Q: What does r2SCAN+rVV10 give for MoOCl4 adsorbed on a full inhibitor layer of (dimethylamino)trimethylsilane (bound by SiMe3(NMe2) → SiC5H14N* + ½ H2; 2.0 per nm²), less one molecule per cell, on clean tungsten (110) surface (surface cell area 1.48 nm²)?
A: The shortest distance from the molecule's Cl to the surface's W is 2.51 Å, the shortest distance from the molecule's O to the surface's W is 1.97 Å, the shortest distance from the molecule's Mo to the surface's W is 2.61 Å, the height of the precursor's Mo above the undisturbed layer's top heavy atom is -2.6 Å and the net Bader charge of the adsorbed molecule is -2.40 e.

Q: What does ωB97M-V/SMD//B3LYP-D4 give for the second transition state in the aqueous cleavage of the Ge-O bond of GeH2(GeH3)-OH (a cluster model of germanium) by H2O2 (keeping its O-O bond) (3 further explicit waters, etchant at 1 mol/L, associative path; at this point: Ge-O breaks and 2 H transfers)?
A: The Ge-O Wiberg bond order (bond to the leaving group) is 0.47, the intrinsic atomic orbital charge on the central Ge is 0.68 e and the intrinsic atomic orbital charge on the leaving O is -0.89 e.

Q: What does rev-vdW-DF2//r2SCAN+rVV10 give for ZnEt2 adsorbed on Ge(100)-(2×1), with one OH and one H on each dimer, and every OH on the same side of the row (0.78 intact molecules per nm²) (remark: not checked against measurements; at best metastable, as a reacted form is lower in r2SCAN+rVV10)?
A: The adsorption energy (negative if bound) is -0.64 eV.

Task: estimate the PBEsol result for the polar Pca2₁ phase of Hf₀.₅Zr₀.₅O₂ with 6.25 cat.% Ga and compensating vacancies on 1.56% of O sites ((001) thin film under -1% epitaxial strain, equal biaxial, one Hf₁₅Zr₁₅Ga₂O₆₃ SQS supercell, single-domain, Cartesian 1 along the longest lattice vector of the polar cell, 3 along +P with fluorite as the zero of polarization) (remark: not checked against measurements).
Answer: elastic constant C11 366 GPa, elastic constant C22 386 GPa, elastic constant C33 397 GPa, elastic constant C23 140 GPa, elastic constant C13 116 GPa and elastic constant C12 162 GPa